1. amorphous InGaZnO4 (cooled at 270 K/ps), O atom (bonded to 2 In and 1 Zn; 2.50 Å from the defect) at an O vacancy holding one H (charge +1; as H on metal; the missing O was bonded to 2 In and 2 Ga; nearest metals Ga at 1.9 Å, In at 2.2 Å, Ga at 2.6 Å, In at 2.8 Å and In at 3.5 Å): LAK on r2SCAN geometries (remark: such values missed their lab check; a learned potential made the glass) quadrupole coupling C_Q of ¹⁷O 4.09 MHz